Computed values

| Formula | Symmetry | Case | Theory | Remark | ω_max(Γ) [cm-1] |
|---|---|---|---|---|---|
| Mg2CaAs2 | No. 164 | (0001) plane strained biaxially by +0.8% | PBEsol | without LO-TO splitting | 272 |
| alpha-PbO | P4/nmm | -0.5% biaxial strain in the (001) plane | LDA | without LO-TO splitting | 451 |
| Al4TeSeS2 | No. 156 | (0001) plane strained biaxially by +1.5% | SevenNet-l3i5+D3(BJ) (machine-learned potential) | without LO-TO splitting | 512 |
| HfSiC2 | No. 156 | - | MACE-MPA-0 (machine-learned potential) | without LO-TO splitting | 1113 |